[r2SCAN on HSE06 geometries] AlN, B-C pair (B(Al)–C(N)), charge +2, spin 1/2, about Cs symmetry: sum of Al atomic spin populations = 0.14 electrons, sum of B atomic spin populations = -0.01 electrons, sum of C atomic spin populations = 0.63 electrons, sum of N atomic spin populations = 0.24 electrons